Computed values

[r2SCAN] Zr-Ta-Ir compound ZrTaIr2 (Pm): density of states within about 0.2 eV of the Fermi energy = 0.542 states/eV per atom, ⟨v_F⟩ = 4.199 10⁵ m/s, orientationally averaged unscreened plasma frequency = 4.386 eV, product of resistivity and electron mean free path, averaged over directions = 13.15 10⁻¹⁶ Ω m²